Computed values

alpha-cristobalite SiO2 (101) surface, single silanol coverage 4.9 /nm², reaction O-Co(C5H5)* + H2O → O-Co(OH)* + CpH (co-reactant's ligand exchange; following O-H* + CoCp2 → O-Co(C5H5)* + CpH; the grafted Co is bonded to one O and one OH of the surface), 1.63 nm² supercell by r²SCAN+rVV10 (remark: this method missed its lab check on barriers; a spin crossing wasn't calculated; its electronic state is in doubt; the reference surface isn't in its lowest form; the reference surface relaxed to a lower form) => Ea from the adsorbed state 1.16 eV, energetic span δE, max(Ej − Ei) with state j after state i, desorption included 1.82 eV